Relaxed structures from a DFT study of S on Ge's site at the perfect screw dislocation in Ge (Fd-3m)

They can include metastable forms and reference structures, such as a clean host or a free molecule. Learned potentials proposed many of the starting structures, and made any amorphous part.

The defect in the dipole's cell (Ge575S, charge -1, net moment 0.9 μB), relaxed in r2SCAN:
576
Lattice="21.2816 -19.7002 2.0054 20.7081 19.7002 -2.014 0 0 16.0607" pbc="T T T"
Ge 30.177 10.265 -1.026
Ge 27.84 9.5 -0.804
Ge 13.868 9.367 -0.709
Ge 25.515 6.252 -0.624
Ge 13.867 6.907 -0.649
Ge 16.186 10.208 -0.579
Ge 23.178 10.276 -0.583
Ge 25.487 13.587 -0.62
Ge 18.558 6.137 -0.487
Ge 20.873 6.98 -0.487
Ge 20.858 9.439 -0.53
Ge 16.179 12.67 -0.543
Ge 23.168 12.739 -0.525
Ge 18.496 13.506 -0.474
Ge 18.595 3.68 -0.337
Ge 18.469 15.965 -0.336
Ge 20.777 16.817 -0.318
Ge 20.715 19.274 -0.06
Ge 16.457 0.383 -0.016
Ge 23.346 0.446 -0.031
Ge 40.808 0.401 -0.002
Ge 30.088 0.61 0.036
Ge 14.198 -0.472 0.066
Ge 5.836 0.475 0.091
Ge 21.082 -2.865 0.29
Ge 25.755 -3.639 0.448
Ge 14.118 -2.934 0.381
Ge 5.712 2.922 0.38
Ge 36.083 3.633 0.371
Ge 33.77 2.774 0.475
Ge 8.045 3.671 0.634
Ge 11.828 -6.288 0.741
Ge 11.839 -3.87 0.664
Ge 28.056 -2.753 0.651
Ge 8.045 6.151 0.746
Ge 31.37 6.997 0.841
Ge 31.368 9.45 0.929
Ge 30.439 -9.382 1.004
Ge 30.41 -6.888 0.969
Ge 10.349 9.433 1.035
Ge 9.473 -6.978 1.068
Ge 10.357 6.962 1.104
Ge 29.027 3.91 1.205
Ge 29.017 6.318 1.158
Ge 12.688 10.204 1.25
Ge 32.753 -6.148 1.256
Ge 26.68 10.286 1.265
Ge 26.675 12.755 1.335
Ge 32.724 -3.669 1.366
Ge 7.064 -2.774 1.433
Ge 12.757 2.799 1.414
Ge 15.052 6.108 1.406
Ge 24.37 6.993 1.439
Ge 17.361 9.403 1.444
Ge 24.356 9.458 1.409
Ge 26.707 3.09 1.461
Ge 22.049 6.164 1.528
Ge 17.373 6.943 1.494
Ge 19.679 10.241 1.48
Ge 19.666 12.7 1.526
Ge 15 13.49 1.452
Ge 21.982 13.539 1.509
Ge 4.75 -3.644 1.558
Ge 35.068 -2.928 1.601
Ge 26.69 0.672 1.619
Ge 15.075 3.646 1.561
Ge 10.759 -0.567 1.681
Ge 19.775 2.856 1.705
Ge 22.083 3.704 1.676
Ge 21.948 15.998 1.658
Ge 34.961 -0.478 1.863
Ge 24.503 -0.375 2.047
Ge 2.289 0.435 1.985
Ge 12.976 0.372 1.979
Ge 19.867 0.404 2.004
Ge 37.287 0.375 1.975
Ge 17.56 -0.449 2.051
Ge 6.973 -0.341 2.121
Ge 20.04 -16.842 2.266
Ge 22.345 -15.986 2.294
Ge 22.269 -3.675 2.338
Ge 17.599 -2.906 2.29
Ge 37.25 2.824 2.336
Ge 22.321 -13.526 2.435
Ge 15.291 -3.75 2.389
Ge 24.593 -2.839 2.418
Ge 4.542 3.741 2.393
Ge 15.343 -13.597 2.549
Ge 17.662 -12.758 2.468
Ge 24.635 -12.682 2.521
Ge 17.653 -10.295 2.526
Ge 19.97 -9.452 2.49
Ge 19.964 -6.989 2.452
Ge 15.305 -6.205 2.527
Ge 22.281 -6.141 2.474
Ge 24.631 -10.22 2.562
Ge 10.626 -2.895 2.611
Ge 30.245 0.715 2.598
Ge 32.601 3.692 2.606
Ge 12.994 -9.483 2.723
Ge 26.948 -9.372 2.709
Ge 12.992 -7.036 2.735
Ge 26.949 -6.91 2.661
Ge 9.201 3.008 2.767
Ge 32.57 6.144 2.77
Ge 29.229 -5.976 2.922
Ge 29.152 -3.429 2.943
Ge 30.178 10.262 2.999
Ge 9.103 0.597 3.052
Ge 30.265 3.07 3.111
Ge 8.299 -6.13 3.151
S 28.157 0.089 3.242
Ge 11.546 6.119 3.18
Ge 27.855 7.004 3.249
Ge 27.849 9.468 3.249
Ge 33.964 -7.04 3.254
Ge 8.314 -3.655 3.28
Ge 11.552 3.647 3.324
Ge 13.858 9.403 3.308
Ge 31.556 -2.87 3.402
Ge 25.545 6.155 3.44
Ge 13.87 6.936 3.37
Ge 16.185 10.217 3.435
Ge 23.175 10.265 3.432
Ge 25.483 13.573 3.384
Ge 18.549 6.128 3.524
Ge 20.867 6.97 3.526
Ge 20.855 9.43 3.483
Ge 16.173 12.677 3.468
Ge 23.166 12.729 3.488
Ge 18.49 13.515 3.541
Ge 36.261 -3.751 3.594
Ge 3.543 -2.842 3.628
Ge 16.269 2.819 3.627
Ge 25.593 3.679 3.578
Ge 38.574 -2.912 3.692
Ge 23.266 2.881 3.701
Ge 18.583 3.668 3.671
Ge 18.462 15.975 3.679
Ge 20.771 16.821 3.701
Ge 38.523 -0.453 3.925
Ge 3.38 -0.396 3.982
Ge 21.049 -0.426 4.036
Ge 16.319 0.372 4
Ge 23.349 0.428 4.032
Ge 33.904 0.379 3.983
Ge 40.828 0.398 3.983
Ge 20.692 19.276 3.979
Ge 13.997 -0.489 4.111
Ge 5.638 0.459 4.072
Ge 23.52 -16.81 4.274
Ge 18.857 -16.032 4.307
Ge 18.766 -3.728 4.314
Ge 21.073 -2.882 4.306
Ge 31.659 -0.536 4.256
Ge 14.114 -2.938 4.394
Ge 5.711 2.922 4.395
Ge 36.062 3.643 4.409
Ge 18.829 -13.572 4.456
Ge 25.806 -13.502 4.532
Ge 21.145 -12.727 4.452
Ge 21.134 -10.268 4.501
Ge 16.478 -7.022 4.522
Ge 23.44 -6.968 4.513
Ge 18.791 -6.187 4.451
Ge 25.747 -3.682 4.511
Ge 33.742 2.808 4.54
Ge 14.184 -12.765 4.606
Ge 16.486 -9.479 4.55
Ge 23.45 -9.427 4.554
Ge 25.759 -6.14 4.628
Ge 11.781 -3.687 4.642
Ge 28.127 -12.685 4.709
Ge 14.174 -10.316 4.681
Ge 28.124 -10.227 4.732
Ge 11.781 -6.167 4.744
Ge 7.99 3.858 4.69
Ge 8 6.279 4.776
Ge 31.348 6.924 4.849
Ge 30.439 -6.962 4.933
Ge 27.921 -2.564 4.945
Ge 31.349 9.397 4.942
Ge 30.448 -9.429 4.989
Ge 10.357 9.436 5.049
Ge 9.466 -6.972 5.097
Ge 10.354 6.974 5.112
Ge 32.8 -6.28 5.246
Ge 29.036 6.075 5.19
Ge 32.806 -3.858 5.321
Ge 29.04 3.564 5.254
Ge 12.687 10.216 5.293
Ge 26.66 10.302 5.275
Ge 7.073 -2.817 5.417
Ge 15.048 6.093 5.417
Ge 24.362 6.979 5.443
Ge 24.35 9.447 5.42
Ge 26.658 12.761 5.353
Ge 26.789 2.545 5.472
Ge 12.764 2.762 5.46
Ge 22.041 6.157 5.54
Ge 17.369 6.936 5.508
Ge 17.359 9.4 5.456
Ge 19.679 10.239 5.491
Ge 19.669 12.701 5.535
Ge 15.006 13.489 5.473
Ge 21.988 13.544 5.52
Ge 4.755 -3.665 5.561
Ge 35.09 -2.933 5.603
Ge 15.081 3.625 5.578
Ge 9.072 0.55 5.696
Ge 19.763 2.853 5.712
Ge 22.074 3.697 5.68
Ge 21.957 16.006 5.668
Ge 35.147 -0.467 5.894
Ge 26.942 -0.113 5.866
Ge 17.549 -0.458 6.01
Ge 6.856 -0.389 5.987
Ge 19.839 0.397 5.978
Ge 37.415 0.375 5.988
Ge 24.503 -0.494 6.064
Ge 12.859 0.328 6.14
Ge 2.285 0.432 6.051
Ge 20.042 -16.848 6.275
Ge 22.347 -16 6.304
Ge 17.586 -2.913 6.296
Ge 37.273 2.82 6.343
Ge 22.322 -13.54 6.448
Ge 15.281 -3.761 6.408
Ge 22.187 -3.745 6.363
Ge 24.478 -2.926 6.428
Ge 4.538 3.736 6.405
Ge 17.653 -12.764 6.489
Ge 24.636 -12.699 6.537
Ge 17.641 -10.306 6.545
Ge 19.955 -9.472 6.51
Ge 19.937 -7.019 6.474
Ge 15.296 -6.22 6.534
Ge 22.246 -6.191 6.496
Ge 15.336 -13.598 6.58
Ge 24.625 -10.242 6.577
Ge 9.201 2.875 6.636
Ge 12.973 -9.505 6.708
Ge 26.95 -9.435 6.722
Ge 12.974 -7.042 6.701
Ge 26.941 -6.974 6.675
Ge 32.499 3.629 6.679
Ge 29.25 -3.738 6.803
Ge 10.626 -3.022 6.774
Ge 32.518 6.103 6.803
Ge 29.27 -6.186 6.907
Ge 31.683 -0.619 6.944
Ge 30.168 10.238 7.003
Ge 10.729 -0.613 7.067
Ge 8.277 -6.13 7.174
Ge 11.526 6.112 7.19
Ge 27.84 6.983 7.194
Ge 27.838 9.446 7.222
Ge 33.965 -7.026 7.311
Ge 8.276 -3.661 7.328
Ge 31.594 -3.035 7.251
Ge 30.188 2.845 7.323
Ge 11.511 3.638 7.309
Ge 13.867 9.365 7.316
Ge 25.553 6.077 7.393
Ge 13.865 6.906 7.379
Ge 16.184 10.208 7.449
Ge 23.176 10.271 7.44
Ge 25.484 13.587 7.408
Ge 25.598 3.571 7.468
Ge 18.554 6.136 7.54
Ge 20.87 6.975 7.538
Ge 20.856 9.436 7.499
Ge 16.18 12.669 7.482
Ge 23.165 12.736 7.503
Ge 36.269 -3.753 7.601
Ge 3.563 -2.844 7.633
Ge 18.496 13.507 7.554
Ge 38.575 -2.911 7.716
Ge 16.283 2.827 7.652
Ge 23.253 2.853 7.693
Ge 18.59 3.677 7.686
Ge 18.471 15.966 7.691
Ge 20.777 16.82 7.711
Ge 33.829 0.321 7.856
Ge 38.522 -0.456 7.981
Ge 3.519 -0.395 8.004
Ge 20.977 -0.442 8.028
Ge 16.453 0.379 8.005
Ge 23.28 0.401 7.986
Ge 40.806 0.402 8.019
Ge 20.714 19.276 7.963
Ge 14.193 -0.473 8.092
Ge 27.855 -0.503 8.127
Ge 5.837 0.472 8.122
Ge 23.513 -16.81 8.299
Ge 18.869 -16.026 8.319
Ge 18.735 -3.736 8.336
Ge 21.036 -2.893 8.323
Ge 30.042 0.533 8.322
Ge 14.113 -2.938 8.41
Ge 5.712 2.919 8.41
Ge 36.07 3.621 8.41
Ge 18.836 -13.569 8.469
Ge 21.15 -12.728 8.465
Ge 21.136 -10.271 8.515
Ge 16.455 -7.036 8.542
Ge 23.44 -6.978 8.526
Ge 18.769 -6.196 8.468
Ge 25.747 -3.691 8.488
Ge 33.755 2.755 8.523
Ge 25.807 -13.507 8.556
Ge 14.142 -12.781 8.628
Ge 16.465 -9.496 8.568
Ge 23.453 -9.433 8.569
Ge 25.76 -6.146 8.636
Ge 14.139 -10.313 8.697
Ge 11.836 -3.879 8.694
Ge 28.093 -2.893 8.736
Ge 8.044 3.667 8.666
Ge 28.121 -12.674 8.779
Ge 28.124 -10.223 8.783
Ge 11.821 -6.3 8.771
Ge 8.046 6.145 8.78
Ge 31.347 6.965 8.878
Ge 30.464 -9.46 9.024
Ge 30.464 -7.003 8.966
Ge 31.354 9.426 8.962
Ge 9.467 -6.999 9.099
Ge 10.361 6.947 9.143
Ge 10.359 9.41 9.078
Ge 28.995 6.261 9.203
Ge 32.774 -6.174 9.277
Ge 28.983 3.838 9.266
Ge 12.694 10.192 9.283
Ge 26.676 10.277 9.278
Ge 32.776 -3.693 9.367
Ge 12.752 2.805 9.449
Ge 15.049 6.109 9.437
Ge 24.377 6.953 9.415
Ge 24.36 9.43 9.411
Ge 26.673 12.748 9.356
Ge 7.063 -2.776 9.464
Ge 22.049 6.15 9.546
Ge 17.37 6.943 9.522
Ge 17.357 9.403 9.474
Ge 19.676 10.241 9.507
Ge 15.008 13.484 9.483
Ge 21.977 13.544 9.534
Ge 4.748 -3.644 9.589
Ge 35.106 -2.939 9.619
Ge 26.706 2.887 9.561
Ge 15.073 3.647 9.591
Ge 19.662 12.701 9.556
Ge 10.761 -0.569 9.711
Ge 19.766 2.848 9.726
Ge 22.078 3.689 9.682
Ge 21.944 16.002 9.687
Ge 34.993 -0.488 9.877
Ge 2.289 0.437 10.013
Ge 12.976 0.375 10.01
Ge 19.836 0.396 10.023
Ge 26.623 0.438 9.963
Ge 37.309 0.375 9.996
Ge 17.536 -0.456 10.079
Ge 24.371 -0.422 10.056
Ge 6.972 -0.343 10.153
Ge 20.04 -16.843 10.294
Ge 22.344 -15.989 10.323
Ge 17.581 -2.913 10.326
Ge 15.277 -3.757 10.424
Ge 22.228 -3.709 10.361
Ge 24.536 -2.865 10.417
Ge 37.261 2.824 10.364
Ge 4.543 3.74 10.423
Ge 22.319 -13.531 10.466
Ge 17.653 -12.769 10.501
Ge 19.96 -9.466 10.521
Ge 19.946 -7.007 10.483
Ge 22.26 -6.166 10.503
Ge 15.332 -13.611 10.583
Ge 24.633 -12.691 10.553
Ge 17.642 -10.308 10.558
Ge 24.63 -10.233 10.593
Ge 15.293 -6.214 10.559
Ge 10.626 -2.897 10.639
Ge 26.946 -9.392 10.743
Ge 26.952 -6.937 10.69
Ge 32.552 3.645 10.655
Ge 12.98 -9.5 10.755
Ge 12.982 -7.049 10.768
Ge 29.32 -3.7 10.831
Ge 9.201 3.006 10.8
Ge 32.546 6.113 10.806
Ge 29.295 -6.16 10.913
Ge 30.112 0.593 10.949
Ge 30.174 10.269 11.025
Ge 9.104 0.595 11.084
Ge 8.296 -6.134 11.175
Ge 30.2 3.008 11.191
Ge 11.545 6.122 11.225
Ge 33.977 -7.053 11.283
Ge 8.315 -3.659 11.309
Ge 27.839 7.03 11.265
Ge 13.859 9.402 11.346
Ge 27.842 9.486 11.269
Ge 31.635 -2.917 11.404
Ge 11.55 3.649 11.365
Ge 25.522 6.196 11.446
Ge 13.872 6.935 11.406
Ge 23.174 10.265 11.434
Ge 25.482 13.574 11.405
Ge 20.868 6.967 11.545
Ge 20.855 9.428 11.507
Ge 16.185 10.216 11.47
Ge 16.171 12.676 11.506
Ge 23.165 12.728 11.503
Ge 36.277 -3.758 11.625
Ge 25.536 3.74 11.556
Ge 18.549 6.128 11.551
Ge 18.488 13.515 11.576
Ge 38.584 -2.913 11.723
Ge 3.54 -2.84 11.658
Ge 16.268 2.82 11.658
Ge 23.235 2.888 11.722
Ge 18.583 3.667 11.697
Ge 18.459 15.976 11.718
Ge 20.768 16.821 11.736
Ge 27.987 -0.358 11.871
Ge 38.539 -0.454 11.951
Ge 3.377 -0.394 12.012
Ge 16.318 0.374 12.038
Ge 23.276 0.436 12.035
Ge 33.989 0.374 12.005
Ge 40.84 0.401 12.011
Ge 20.692 19.276 12.014
Ge 13.996 -0.487 12.146
Ge 20.998 -0.425 12.065
Ge 5.636 0.461 12.104
Ge 23.521 -16.81 12.303
Ge 18.866 -16.029 12.337
Ge 18.76 -3.732 12.348
Ge 21.065 -2.879 12.332
Ge 31.784 -0.582 12.285
Ge 14.112 -2.935 12.429
Ge 5.711 2.923 12.427
Ge 36.078 3.648 12.435
Ge 18.834 -13.568 12.486
Ge 21.15 -12.721 12.483
Ge 21.14 -10.26 12.531
Ge 23.452 -6.955 12.536
Ge 18.785 -6.19 12.483
Ge 25.746 -3.644 12.492
Ge 25.807 -13.504 12.563
Ge 14.166 -12.786 12.639
Ge 16.477 -9.488 12.581
Ge 23.459 -9.418 12.583
Ge 16.471 -7.029 12.554
Ge 25.773 -6.112 12.647
Ge 28.063 -2.776 12.647
Ge 33.763 2.803 12.559
Ge 28.128 -12.689 12.743
Ge 14.162 -10.33 12.712
Ge 11.78 -3.684 12.673
Ge 7.99 3.859 12.721
Ge 28.127 -10.232 12.767
Ge 11.779 -6.164 12.773
Ge 8.001 6.28 12.81
Ge 31.363 6.966 12.88
Ge 30.455 -9.451 13.036
Ge 30.463 -6.993 12.985
Ge 31.358 9.429 12.97
Ge 9.464 -6.966 13.125
Ge 10.348 9.455 13.107
Ge 29.04 6.187 13.22
Ge 10.35 6.986 13.158
Ge 32.819 -6.3 13.281
Ge 29.036 3.721 13.291
Ge 12.686 10.217 13.333
Ge 26.657 10.323 13.299
Ge 32.829 -3.881 13.36
Ge 7.071 -2.813 13.442
Ge 24.339 7.037 13.448
Ge 24.339 9.487 13.435
Ge 26.657 12.776 13.378
Ge 12.769 2.761 13.493
Ge 15.052 6.093 13.451
Ge 17.374 6.936 13.539
Ge 17.363 9.399 13.488
Ge 19.684 10.237 13.52
Ge 15 13.49 13.512
Ge 21.991 13.538 13.547
Ge 4.754 -3.665 13.587
Ge 35.106 -2.938 13.635
Ge 26.713 2.945 13.565
Ge 15.085 3.626 13.612
Ge 22.036 6.172 13.567
Ge 19.671 12.699 13.566
Ge 9.072 0.551 13.728
Ge 19.759 2.859 13.744
Ge 22.063 3.712 13.708
Ge 21.959 16.002 13.699
Ge 26.824 0.497 13.835
Ge 35.199 -0.472 13.928
Ge 6.854 -0.388 14.018
Ge 24.517 -0.382 14.039
Ge 19.841 0.406 14.027
Ge 37.454 0.378 14.022
Ge 17.553 -0.452 14.053
Ge 2.285 0.434 14.084
Ge 12.863 0.33 14.177
Ge 20.05 -16.845 14.305
Ge 22.354 -15.994 14.334
Ge 17.594 -2.907 14.332
Ge 15.287 -3.755 14.441
Ge 22.249 -3.683 14.376
Ge 24.56 -2.828 14.436
Ge 37.286 2.824 14.37
Ge 4.54 3.742 14.436
Ge 22.328 -13.533 14.479
Ge 17.662 -12.752 14.518
Ge 19.97 -9.449 14.539
Ge 19.962 -6.99 14.501
Ge 22.278 -6.144 14.519
Ge 15.345 -13.59 14.609
Ge 24.642 -12.689 14.567
Ge 17.653 -10.291 14.574
Ge 24.632 -10.229 14.606
Ge 15.302 -6.212 14.565
Ge 12.981 -9.488 14.737
Ge 26.956 -9.413 14.749
Ge 12.979 -7.029 14.73
Ge 26.948 -6.946 14.696
Ge 9.203 2.876 14.665
Ge 32.536 3.665 14.682
Ge 29.253 -3.642 14.802
Ge 10.627 -3.018 14.804
Ge 32.539 6.134 14.825
Ge 29.265 -6.115 14.909
Ge 31.763 -0.618 14.88
Ge 10.731 -0.61 15.099
Ge 8.277 -6.121 15.202
Ge 11.528 6.112 15.222
Ge 27.839 7.058 15.233
Ge 31.612 -3.013 15.273
Ge 30.214 2.947 15.287
Ge 11.513 3.637 15.341
Ge 33.958 -7.026 15.36
Ge 8.275 -3.654 15.355
Ge 25.517 3.817 15.535
Ge 36.255 -3.753 15.65
Ge 3.564 -2.845 15.663
Ge 16.288 2.828 15.686
Ge 23.242 2.903 15.733
Ge 38.566 -2.911 15.756
Ge 27.884 -0.383 15.895
Ge 33.861 0.334 15.869
Ge 38.524 -0.456 16.028
Ge 3.519 -0.395 16.035
Ge 21.028 -0.41 16.069
Ge 23.515 -16.807 16.33
Ge 18.88 -16.018 16.347
Ge 18.771 -3.715 16.362
Ge 18.845 -13.56 16.497
Ge 21.158 -12.715 16.494
Ge 21.147 -10.256 16.544
Ge 18.788 -6.176 16.497
Ge 25.809 -13.499 16.587
Ge 16.48 -9.479 16.597
Ge 23.462 -9.411 16.597
Ge 16.472 -7.02 16.569
Ge 23.457 -6.949 16.553
Ge 14.16 -12.759 16.654
Ge 14.153 -10.293 16.724
Ge 25.775 -6.107 16.659
Ge 28.123 -12.661 16.808
Ge 28.122 -10.206 16.811
